compound & symmetry & case & method & calculated gap between filled and empty levels [eV] \\
\hline
Ba2 O6 Ti1 Zr1 & No. 225 & $\mathrm{In_{Ti}}$ center, 1 in every 4 substituted & WC & 0.000 \\